Compound & Space group & Case & Method & Remark & Result \\
\hline
Sc8Pt4Cu2ZnCd & P2/m & - & r2SCAN & - & ρ 8.344 g/cm³; average nearest-neighbor distance 2.806 angstrom; length of lattice vector a 8.072 angstrom; cell parameter along the b axis 4.670 angstrom; lattice parameter c 8.083 angstrom; ∠(a, c) of the conventional cell 109.3 ° \\
A15 Nb$_3$Te & - & As$_\text{Nb}$ defect, 8.33% As-doped & HSE06 & - & DOS within ~0.4 eV of E$_F$ 0.427 states/eV per atom \\
Hf3PTe3 & P21/m & neutral Te interstitial, 28-atom cell, from the pure elements & BEEF-vdW & doubtful: it includes the strain energy of another functional's geometry & formation energy E$_f$ 3.55 eV \\
Ti$_2$W & I4/mmm & Va$_\text{W}$ (q = 0) defect, 27-atom supercell, Ti-rich conditions & PET-MAD-S 1.6 (machine-learned potential) & - & formation energy E$_f$ 1.75 eV \\
MgPb2SnS4 & P-1 & neutral Pb vacancy, 32-atom cell, from the pure elements & HSE06 & doubtful: it includes the strain energy of another functional's geometry & formation energy E$_f$ 1.03 eV \\
La$_2$FeCo$_3$As$_2$N$_2$ & Cm & - & PBEsol & - & mean nearest-neighbour distance of Co 1.822 angstrom; mean nearest-neighbour distance of Fe 1.765 angstrom \\
IrNi$_3$B$_2$(100) & C2/m & film thickness 11.3 Å & r2SCAN+rVV10 & - & DOS within ~0.2 eV of E$_F$ 0.479 states/eV per atom \\
MgMn$_2$O$_8$ & P$\bar{3}$m1 & two-dimensional (2D) nanosheet, layer number N = 1 & r2SCAN+D3(BJ) & - & theoretical E$_g$ 2.10 eV \\
Hf$_5$MnFe$_4$(110) & P4/mmm & film thickness 8.8 Å & HSE06 & doubtful: it includes the strain energy of another functional's geometry & surface energy γ 1.38 J m-2 \\
KCr$_5$Se$_8$ & C2/m & - & r2SCAN & - & length of lattice vector a 18.96 angstrom; cell parameter along the b axis 3.677 angstrom; lattice parameter c 9.102 angstrom \\
Ti2SnPtS8 & P3m1 & neutral Ti vacancy (site 2 of 2), 36-atom cell, from the pure elements & LDA & doubtful: it includes the strain energy of another functional's geometry & formation energy E$_f$ 5.47 eV \\
AuCrTe$_2$ & R$\bar{3}$m & - & PBEsol+DMFT & - & maximum dynamically screened moment of a d shell in the paramagnetic state 3.270 Bohr magnetons; maximum short-time (τ = 0) d-shell moment 3.493 Bohr magnetons \\
CoCrO$_4$(110) & Cmcm & film thickness 8.9 Å & r2SCAN+rVV10 & doubtful: it includes the strain energy of another functional's geometry & surface energy γ 1.71 J m-2 \\
La$_2$Y$_3$SbO$_8$I$_2$ & I4mm & - & PBEsol & - & ΔH$_{mix}$ relative to LaY$_2$O$_4$I (P4/mmm) and LaSb$_2$O$_4$I (P4/mmm) -26.65 meV/atom; hole effective mass (harmonic mean over directions) 2.341 m₀ \\
ZrPd5In4 & P4/mmm & (110) surface, 7.1 Å film & PBEsol & - & WF 4.44 eV \\
IrInO$_4$ & I4$_1$md & Va$_\text{In}$ (q = 0) defect, periodic cell with 24 atoms & SCAN & - & DOS within ~0.4 eV of E$_F$ 0.579 states/eV per atom \\
Ba$_2$CrF$_6$ & Cmce & - & PBEsol & - & V/N 15.5 Å³/atom \\
Rb$_2$CrF$_5$ & P4/mmm & - & r2SCAN+rVV10 & - & theoretical largest spacing between adjacent energy levels near the Fermi level 2.822 eV; theoretical E$_{LUMO}$ − E$_{HOMO}$ 2.822 eV \\
TiTa$_2$AlC$_2$ & P6$_3$/mmc & Sn$_\text{Al}$ defect, substitution level 1/8 & r2SCAN & - & energy of substitution 0.76 eV \\
Pb$_5$S$_2$I$_6$ & C2/m & two-dimensional (2D) nanosheet, number of layers: 3 & r2SCAN+rVV10 & - & cleavage energy E$_{cl}$ 0.40 J m-2 \\
TiBi$_2$(010) & Fddd & film thickness 5.1 Å & PBEsol & - & DOS within ~0.2 eV of E$_F$ 0.974 states/eV per atom \\
Pd$_4$Au$_5$(100) & I4/mmm & film thickness 12.8 Å & LDA & doubtful & WF 5.24 eV \\
VSnS4 & Imma & (110) surface, 4.9 Å film & LDA & - & DOS within ~0.2 eV of E$_F$ 0.264 states/eV per atom; maximum site-projected spin moment 0.001 Bohr magnetons \\
Y4In3GaAl8 & I4/mmm & - & MACE-MPA-0 (machine-learned potential) & - & G$_{Hill}$ 44.26 GPa; VRH Young's modulus 108.0 GPa; largest normal-mode wavenumber at the simulation cell's Brillouin-zone center 251.3 1/cm; ΔH$_{mix}$ relative to YGaAl$_2$ (P4/mmm) and YInAl$_2$ (P4/mmm) 2.823 meV/atom; Poisson's ratio (Hill) 0.220; longitudinal acoustic velocity (polycrystalline average) 5.010 km/s \\